Computed values

1. the aqueous conversion of [Ce(SO4)(H2O)7]²⁺ (tricapped trigonal prismatic, singlet, ligand bound by 2 sulfuryl O) to [Ce(SO4)(H2O)7]²⁺ (square antiprismatic, singlet, ligand bound by 1 sulfuryl O), ligand, in any protonation state: sulfate: ωB97M-V/SMD//B3LYP-D4 with 12 explicit outer waters and a learned potential's vibrations (remark: not checked against measurements; unsure by about 10 kJ/mol) standard Gibbs energy change at 25 °C 5.0 kJ/mol
2. Al2SbAs [P-4m2], C on Al's site, an ordered alloy: r2SCAN+rVV10 Bader charge of the C atom (defect charge +1) -0.94 e, Bader charge of the C atom (defect charge 0) -0.84 e, Bader charge of the C atom (defect charge -1) -0.73 e
3. hydroxylated hexagonal La2O3(0001) surface at a coverage of 10.0 OH nm⁻², Zr atom (in C6H17N2OZr; bonded to 2 N and O, and to 2 O of the surface) of the adsorbed product of the step O-Zr(NEtMe)3* + H2O → O-Zr(NEtMe)2(OH)* + HNEtMe (earlier: Zr(NEtMe)4 binds at O-H and loses NEtMe as HNEtMe), surface coverage 0.83 nm⁻²: PBEsol ΔSCF on r2SCAN+rVV10 geometries (remark: not checked against measurements; one of several forms of this termination; the surface is metastable, as it has a lower form; the product may have lower forms; a little less sure, as it converged slowly; less sure for a transition metal in a compound) core-level Zr 3d5/2 binding-energy shift (relative to Zr bonded to 4 N in gaseous Zr(NEtMe)4) -0.79 eV
4. cubic indium(III) oxide, Os_In center, charge +1, spin 1, on the In site with 6 O at a mean 2.18 Å, about Ci symmetry, nucleus: In with 6 O at 2.12 to 2.29 Å, 3.35 Å from the atom with the most spin, mean of 2 alike: r2SCAN on HSE06 geometries (remark: the sign means little, as η is near 1) quadrupole coupling eQVzz/h of ¹¹⁵In 125 MHz
5. gaseous LaPhCl2, name: dichloro(phenyl)lanthanum: G0W0@ωB97X-D3(BJ)//ωB97X-D3(BJ) (remark: not checked against measurements) binding energy of occupied level 13 (counted from the highest, with levels of like energy grouped) 15.8 eV, binding energy of occupied level 14 (counted from the highest, with levels of like energy grouped) 17.4 eV, binding energy of occupied level 15 (counted from the highest, with levels of like energy grouped) 19.4 eV, binding energy of occupied level 16 (counted from the highest, with levels of like energy grouped) 19.9 eV, binding energy of occupied level 17 (counted from the highest, with levels of like energy grouped) 22.7 eV, binding energy of occupied level 18 (counted from the highest, with levels of like energy grouped) 23.2 eV
6. thermal-mode ALD Rh on Rh(100) (precursor: Rh(CH2CHCH2)(CO)2, co-reactant: H2), doses: 10 Pa for 2 s then 100 Pa for 10 s, with 5 s purges: a mean-field microkinetic model on optB88-vdW//rev-vdW-DF2 (worse than guessing on published processes) (remark: this model missed its lab check; the model has no sink for the precursor's carbon, so any that stays limits growth; no sign that the precursor is stable; saturation is unsure, as dense layers rebuild the surface) highest temperature of the ALD window (scanned from 50 to 400 °C) 75 °C
7. bare CoSi2(111), ending in a Si-Co-Si trilayer, ordered monolayer of the thiol C8H18S (R-SH → RS* + ½ H2, R = octyl), surface density 3.28 molecules per nm², 2 in each cell: optB88-vdW on rev-vdW-DF2 geometries (remark: not checked against measurements) reaction energy per molecule (from the uncoated surface and the gas, negative if favourable) -2.19 eV
8. clean monoclinic HfO2(001) slab, F atom (bonded to C, and to Hf of the surface; F-C 1.43 Å, F-surface Hf 2.43 Å) of intact adsorbed hexafluorobutadiene, surface coverage 0.95 nm⁻²: PBEsol ΔSCF on r2SCAN+rVV10 geometries (remark: its lab check passed, but had no case like this; the surface is metastable, as it has a lower form; at best metastable, as a reacted form is lower; a bond of the surface opens) core-level F 1s binding energy (from the vacuum level of the adsorbate-free surface, calibrated to one measured line) 692.82 eV